[r2SCAN+rVV10] a shorted capacitor of wurtzite AlN (0001) between Ti-ended TiN(111) electrodes, 12 cation planes thick, rock-salt TiN strained to fit the film, abrupt single-domain model, at the interface that the polarization points away from (remark: not checked against measurements): distance from the film's outermost cations to the electrode's first plane = 2.62 Å, buckling of the electrode's first plane = 0.00 Å, Bader charge of the nearer half of the electrode = 5.34 e/nm², mean Bader charge of the film's outermost N = -2.28 e, greatest height of the film's N beyond its outermost cations = 0.58 Å
[r2SCAN+rVV10] short-circuited Pt/PbTiO3/Pt heterostructure (tetragonal P4mm film, all layers (001)-oriented), 17 cation planes thick, ending in TiO2, fcc Pt strained to fit the film, abrupt single-domain model, at the interface that the polarization points away from (remark: not checked against measurements): distance from the film's outermost cations to the electrode's first plane = 2.35 Å, buckling of the electrode's first plane = 0.00 Å, Bader charge of the nearer half of the electrode = 1.54 e/nm², mean Bader charge of the film's outermost O = -1.10 e, greatest height of the film's O beyond its outermost cations = 0.27 Å